First-principles data

We ran transition-state theory on r2SCAN+rVV10 on the etch step (*O)2SiF2 + HF(g) + HF(g) → (*O)SiF3 + *OH + HF(g) (HF breaking the Si-O back bond, with a second HF as the proton's relay; once the site has reacted with 1 HF) on amorphous SiO2 with a surface F coverage of 4.1 nm⁻² (at the Si that starts bonded to F at 1.56, F at 1.57, O at 1.60 and O at 1.60 Å, whose 1.60 Å bond breaks, 1.45 nm² cell) (remark: this method missed its lab check on barriers; a higher saddle may lie on the way; one patch of a glass that a learned potential made; one site of one small amorphous model; the surface is metastable, as it has a lower form) and found that its common logarithm of the rate coefficient in s⁻¹ for crossing the barrier from the adsorbed state at 25 °C is -1.1, its common logarithm of the rate coefficient in s⁻¹ for crossing the barrier from the adsorbed state at 250 °C is 4.3 and its common logarithm of the rate coefficient in s⁻¹ for crossing the barrier from the adsorbed state at 600 °C is 7.2. We ran transition-state theory on RPBE//r2SCAN+rVV10 on the reaction OH* + NH3 → NH2* + H2O (surface group's replacement) on a-InGaZnO4 (6.9 OH/nm²) (1.16 nm² cell) (remark: not checked against measurements; a higher saddle may lie on the way; one patch of a glass that a learned potential made; the barrier may be largely the molecule's release from another site) and found that its common logarithm of the rate coefficient in s⁻¹ for reaction from the adsorbed state at T = 400 °C is 4.8. When the reaction SiH2Cl* → SiHCl* + H* (decomposition of an adsorbed fragment; the group's H moves to a surface Si atom that is two bonds from its site) at the two atoms of one dimer (Si-SiH2Cl and Si-Cl) on otherwise clean Si(001)-2×1 with in-plane strain ε∥ = +1.5% (2.44 nm² cell) is calculated with transition-state theory on RPBE//r2SCAN+rVV10 (remark: r2SCAN+rVV10 missed its lab check on barriers; a bare dimer is flat rather than buckled in some state; a spin crossing wasn't calculated; on this stretched face a flat dimer may be lower; the reference surface relaxed to a lower form), the base-10 logarithm of the barrier-crossing rate constant in s⁻¹ at 400 °C is 4.9, the base-10 logarithm of the barrier-crossing rate constant in s⁻¹ at 600 °C is 6.8, the base-10 logarithm of the barrier-crossing rate constant in s⁻¹ at 800 °C is 7.9 and the base-10 logarithm of the barrier-crossing rate constant in s⁻¹ at 1000 °C is 8.8. We ran transition-state theory on RPBE//r2SCAN+rVV10 on the ligand transfer F* + AlCl2(CH3) → Cl* + AlFCl(CH3), which hands Cl to a top Al atom (originally bonded to 2 O and 2 F) on a-Al2O3 with 7.2 F/nm² (1.11 nm² cell) (remark: r2SCAN+rVV10 missed its lab check on barriers; a higher saddle may lie on the way; one patch of a glass that a learned potential made; the products lie above the transition state; the surface is metastable, as it has a lower form) and found that its log10 of the unimolecular rate constant in s⁻¹ at 150 °C, adsorbed state to transition state is 4.6, its log10 of the unimolecular rate constant in s⁻¹ at 250 °C, adsorbed state to transition state is 6.1 and its log10 of the unimolecular rate constant in s⁻¹ at 350 °C, adsorbed state to transition state is 7.1. We ran transition-state theory on HSE06-D3(BJ)//r2SCAN+rVV10 on the reaction CH4(g) → CH3* + H* (dissociative adsorption; CH3 goes to the In rest atom and H to the In adatom) at an adatom and the nearest rest atom (bare In and bare In) on InN (0001) surface, 2×2, In adatoms, otherwise adsorbate-free (1.30 nm² cell) (remark: r2SCAN+rVV10 missed its lab check on barriers; its electronic state is in doubt; the path was followed in a higher electronic state; the surface has already gained unpaired spins) and found that its log10 of the rate coefficient in s⁻¹ for crossing the barrier out of the adsorbed state at 400 °C is -0.8, its log10 of the rate coefficient in s⁻¹ for crossing the barrier out of the adsorbed state at 550 °C is 1.4 and its log10 of the rate coefficient in s⁻¹ for crossing the barrier out of the adsorbed state at 700 °C is 3.0. We ran transition-state theory on RPBE//r2SCAN+rVV10 on the reaction CH3* + H* → CH4(g) (recombinative desorption) at two top atoms that face each other across a trough (Si-CH3 and Ge-H) on otherwise H-covered Si(110) (1.25 nm² cell) (remark: r2SCAN+rVV10 missed its lab check on barriers) and found that its log₁₀ of the barrier-crossing rate constant (s⁻¹) starting from the initial state at 400 °C is -5.3, its log₁₀ of the barrier-crossing rate constant (s⁻¹) starting from the initial state at 600 °C is -1.0, its log₁₀ of the barrier-crossing rate constant (s⁻¹) starting from the initial state at 800 °C is 1.6 and its log₁₀ of the barrier-crossing rate constant (s⁻¹) starting from the initial state at 1000 °C is 3.4. We ran transition-state theory on rev-vdW-DF2//r2SCAN+rVV10 on the reaction N-H* + W(NtBu)2(NMe2)2 → N-W(NtBu)(NHtBu)(NMe2)2* (addition across a double bond) on β-Si3N4(0001) with 6.0 NH2 and 6.0 NH per nm² (1.50 nm² cell) (remark: not checked against measurements) and found that its common logarithm of the rate coefficient in s⁻¹ for reaction from the adsorbed state at T = 100 °C is -11.1, its common logarithm of the rate coefficient in s⁻¹ for reaction from the adsorbed state at T = 200 °C is -6.0, its common logarithm of the rate coefficient in s⁻¹ for reaction from the adsorbed state at T = 300 °C is -2.7 and its common logarithm of the rate coefficient in s⁻¹ for reaction from the adsorbed state at T = 400 °C is -0.4. We ran transition-state theory on r2SCAN+rVV10 on the reaction N2H4 → NHNH2* + H* (dissociative adsorption) on Au(111) surface, no adsorbates or surface termination groups (1.16 nm² cell) (remark: this method missed its lab check on barriers) and found that its log10 of the rate coefficient in s⁻¹ for crossing the barrier out of the adsorbed state at 400 °C is 2.4. We ran transition-state theory on r2SCAN+rVV10 on the reaction Ga (second layer) + Si (top layer) → Ga (top layer) + Si (second layer) (direct exchange between the top two layers; the two bonded atoms swap places directly, with no adatom or vacancy to help) on clean Si(001)-(2×1) surface, ε_xx = ε_yy = −3.0% (2.22 nm² cell) (remark: not checked against measurements; the reference surface relaxed to a lower form) and found that its base-10 logarithm of the barrier-crossing rate constant in s⁻¹ at 400 °C is 6.0, its base-10 logarithm of the barrier-crossing rate constant in s⁻¹ at 600 °C is 7.7, its base-10 logarithm of the barrier-crossing rate constant in s⁻¹ at 800 °C is 8.8 and its base-10 logarithm of the barrier-crossing rate constant in s⁻¹ at 1000 °C is 9.5. When the reaction Cl* + H* → HCl(g) (recombinative desorption) at facing atoms of two dimer rows (Ge-Cl and Ge-H) on otherwise clean Ge(001)-2×1 (2.56 nm² cell) is calculated with transition-state theory on RPBE//r2SCAN+rVV10 (remark: r2SCAN+rVV10 missed its lab check on barriers), the base-10 logarithm of the barrier-crossing rate constant in s⁻¹ at 300 °C is 3.6, the base-10 logarithm of the barrier-crossing rate constant in s⁻¹ at 400 °C is 5.1 and the base-10 logarithm of the barrier-crossing rate constant in s⁻¹ at 500 °C is 6.2. We ran transition-state theory on r2SCAN+rVV10 on the etch step *RuCl + *Cl → RuCl2(g) (the Ru is an adatom, and takes Cl from the terrace) on RuAl(110) surface carrying 1.0 Cl atoms per nm² on its terrace (1.00 nm² cell) (remark: not checked against measurements; a higher saddle may lie on the way; a lower path may exist; r2SCAN+rVV10's magnetism here may be an artefact; the products lie above the transition state) and found that its log10 of the first-order rate constant k (s⁻¹) for crossing the barrier at 25 °C is -0.8, its log10 of the first-order rate constant k (s⁻¹) for crossing the barrier at 250 °C is 4.8 and its log10 of the first-order rate constant k (s⁻¹) for crossing the barrier at 600 °C is 7.8. We ran transition-state theory on r2SCAN+rVV10 on the reaction CH3* → CH2* + H* (decomposition of an adsorbed fragment; the group's H moves to a surface Ga atom that is two bonds from its site, and its C atom bonds to a surface As atom that is bonded to its site) at two bonded surface atoms (Ga-CH3 and As-H) on otherwise clean GaAs(110) surface (1.35 nm² cell) (remark: this method missed its lab check on barriers) and found that its base-10 logarithm of the barrier-crossing rate constant in s⁻¹ at 400 °C is -10.2, its base-10 logarithm of the barrier-crossing rate constant in s⁻¹ at 550 °C is -6.0 and its base-10 logarithm of the barrier-crossing rate constant in s⁻¹ at 700 °C is -3.0.